Mo3Co3Al2 [R32] was studied in EAM (force field), where its lowest ω_opt(Γ) (< 0 if imaginary) equals 87.89 cm^-1. Within r2SCAN, C14 TaCo2 [P63/mmc] (+1% biaxial strain in the (0001) plane, other dimensions held) is found to have a computed band-gap energy of 0.00 eV. MgMnSe2 [P-4m2] (at 3 GPa) was studied in PBEsol, where its volume equals 24.0 Å3/atom. CsK2InBr4 [I4/mmm] (external pressure of 2 GPa) was studied in HSE06, where its ΔV/V equals -10.46 %. weberite-type La3NbO7 [Pnma] (+1.2% equibiaxial strain in (100)) was studied in PBEsol (remark: doubtful), where its hole effective mass m_h* harmonically averaged over directions equals 3.223 mₑ. FePS4 [C2/m] was studied in PBEsol+DMFT, where its largest screened d-shell local moment in the paramagnetic phase equals 1.017 Bohr magnetons, its largest equal-time local magnetic moment of any d shell equals 1.733 Bohr magnetons and its effective mass enhancement equals 4.221. Gd3Cd7 [Cmmm] was studied in PBEsol (remark: without LO-TO splitting), where its highest phonon wavenumber at q = 0 (without LO–TO splitting) equals 148 cm^-1. Within HSE06, NbNi4Al [F-43m] is found to have a computed band-gap energy of 0.00 eV.